First-principles data

## Hf₂ZrTiGe₄O₁₆ (space group Pmm2)
HSE06 results
formation energy from the elements: -2.6 eV per atom